{"compound": "wurtzite AlN", "system": "(Hf(Al)–H(i)) defect complex, Cs geometry, charge q = 0", "method": "RPBE at r2SCAN's lattice", "mean distance from H to 2 Al neighbours (for the defect's H) [Å]": 1.815}
{"compound": "the aqueous cleavage of the Si-N bond of Si(OH)3-NHSiH3 (a cluster model of silicon nitride) by HF2⁻", "system": "no further explicit waters, etchant at 1 mol/L, associative path", "method": "DLPNO-CCSD(T)/CBS//B3LYP-D4 plus ωB97M-V/SMD solvation", "remark": "this method missed its lab check; with so few waters the barrier may be far off; ωB97M-V's Si-N barriers are far below those from measured etch rates", "Gibbs energy barrier at 25 °C (largest rise from the reactants or any minimum reached first) [kJ/mol]": 42.2, "log10 of the Eyring rate per bond in s⁻¹ (25 °C, 1 mol/L of etchant)": 5.4}
{"compound": "the reaction Al(C2H5)2* → Al(C2H5)* + C2H5* on Al-terminated NiAl(100)", "method": "r2SCAN+rVV10//rev-vdW-DF2", "remark": "the same calculation in rev-vdW-DF2 missed its lab check", "activation barrier from the adsorbed reactant [eV]": 0.21}
{"compound": "bare (110)-oriented RuAl surface", "system": "ordered monolayer of the sulfonic acid C4H10O3S (R-SO3H → RSO3* + ½ H2, R = butyl), packing density 3.19 molecules/nm², 2 per supercell", "method": "optB88-vdW on rev-vdW-DF2 geometries", "remark": "not checked against measurements; r2SCAN+rVV10's magnetism here may be an artefact; noisy by about 0.05 eV", "work function of the uncoated surface [eV]": 4.92}